With rev-vdW-DF2, we obtain for the reaction Al(CH3)3Cl* → Al(CH3)2Cl* + CH3* on Al/Rh-terminated RhAl(110) an aluminum-carbon distance in the activated complex (bond being broken) of 2.95 Å, an imaginary frequency of the transition state (magnitude, rigid slab) of 31 cm-1, a q$_{Bader}$(ads) at the TS of -0.50 e and a ZPE difference between transition state and initial state of 0.00 eV.
Calculations on the reaction Al(CH3)3* → Al(CH3)2* + CH3* on Al-terminated θ-CuAl2(001) precovered with 2.2 acac per nm² (1.83 nm² cell, acac: acetylacetonate) with rev-vdW-DF2 (remark: the layer has a lower arrangement that the search missed; the layer rearranges into a higher form than its reference, and a lower one may exist; the barrier may be too low, as DFT didn't follow the whole path; getting through the layer probably has a higher barrier) yield an aluminum-carbon distance in the activated complex (bond being broken) of 2.79 Å, an imaginary frequency of the transition state (magnitude, rigid slab) of 78 cm-1 and a ZPE difference between transition state and initial state of 0.02 eV.
With rev-vdW-DF2, we obtain for Al(CH$_{2}$CHCH$_{2}$)(CH$_{3}$)* → Al(CH$_{3}$)* + CH$_{2}$CHCH$_{2}$* on Al/Ir-terminated IrAl(110) an aluminum-carbon distance in the activated complex (bond being broken) of 2.94 Å, an imaginary frequency of the transition state (magnitude, rigid slab) of 126 cm-1, a q$_{Bader}$(ads) at the TS of 0.55 e and a ZPE difference between transition state and initial state of -0.02 eV.
With rev-vdW-DF2, we obtain for the reaction Al(N(CH3)2)(MeCp)* → Al(N(CH3)2)* + (MeCp)* on Al/Sc-terminated Al3Sc(111) (remark: the surface itself rearranges) an aluminum-carbon distance in the activated complex (bond being broken) of 2.58 Å, an imaginary frequency of the transition state (magnitude, rigid slab) of 42 cm-1 and a ZPE difference between transition state and initial state of -0.01 eV.
With rev-vdW-DF2, we obtain for the surface reaction Al(CH$_{3}$)$_{3}$(ads) → Al(CH$_{3}$)$_{2}$(ads) + CH$_{3}$(ads) on Rh(111) at an initial CH$_{3}$ coverage of 7.0 nm⁻² (A = 1.01 nm²) (remark: the saddle has no imaginary mode on a rigid slab; the saddle is mainly another motion than the bond's breaking) an aluminum-carbon distance in the activated complex (bond being broken) of 3.24 Å, a q$_{Bader}$(ads) at the TS of 0.74 e and a ZPE difference between transition state and initial state of 0.05 eV.
With rev-vdW-DF2, we obtain for the reaction Al(C2H5)(Cp)* → Al(C2H5)* + (Cp)* on Al-terminated Al3Ta(110) (remark: the saddle has no imaginary mode on a rigid slab) an aluminum-carbon distance in the activated complex (bond being broken) of 3.01 Å, a q$_{Bader}$(ads) at the TS of -0.61 e and a ZPE difference between transition state and initial state of 0.00 eV.
Calculations on the reaction Al(CH3CH(CH2)CH3)(N(CH3)2)* → Al(N(CH3)2)* + CH3CH(CH2)CH3* on Al-terminated γ-TiAl(110) with rev-vdW-DF2 yield an aluminum-carbon distance in the activated complex (bond being broken) of 2.75 Å, an imaginary frequency of the transition state (magnitude, rigid slab) of 70 cm-1, a q$_{Bader}$(ads) at the TS of -1.19 e and a ZPE difference between transition state and initial state of -0.03 eV.
Calculations on Al(C$_{2}$H$_{5}$)$_{3}$* → Al(C$_{2}$H$_{5}$)$_{2}$* + C$_{2}$H$_{5}$* on O-precovered, Al-terminated RuAl(100) (15.8 O/nm²) (A = 1.07 nm²) with rev-vdW-DF2 (remark: the surface itself rearranges; may include a further rebuilding of the surface) yield an aluminum-carbon distance in the activated complex (bond being broken) of 2.76 Å, an imaginary frequency of the transition state (magnitude, rigid slab) of 69 cm-1, a q$_{Bader}$(ads) at the TS of 0.11 e and a ZPE difference between transition state and initial state of -0.01 eV.
With rev-vdW-DF2, we obtain for the surface reaction Al(CH$_{3}$CH(CH$_{3}$)O)(C$_{2}$H$_{5}$)(ads) → Al(CH$_{3}$CH(CH$_{3}$)O)(ads) + C$_{2}$H$_{5}$(ads) on the Al termination of Al$_{3}$Ti(110) an aluminum-carbon distance in the activated complex (bond being broken) of 2.57 Å, an imaginary frequency of the transition state (magnitude, rigid slab) of 55 cm-1, a q$_{Bader}$(ads) at the TS of -0.75 e and a ZPE difference between transition state and initial state of -0.04 eV.